First-principles data

* hydroxylated (101) face of α-cristobalite SiO$_{2}$ with 4.9 OH nm⁻² present as single silanols, band of the O-H stretch of hydrogen-bonded OH bonded to Ge (the higher in wavenumber of 2 such; one mode per cell) at the reacting site before the step Ge-O-H* + HfCl4 → Ge-O-HfCl3* + HCl (earlier: GeCl4 binds at O-H and loses Cl as HCl, then H2O replaces the grafted group's Cl with OH, releasing HCl (three times)), 1.6 nm² cell: GGA-PBEsol (remark: such values missed their lab check in r2SCAN+rVV10) wave number (harmonic) 3275 cm⁻¹